{"compound": "alpha-quartz silicon(IV) oxide", "space_group": "P3221, No. 154", "system": "Zr_Si–S_O, charge +3, C1 symmetry, atom: the defect's S, with 1 O and 1 Si as neighbours", "method": "r2SCAN", "bond angle θ(O-S-Si) [deg]": 119}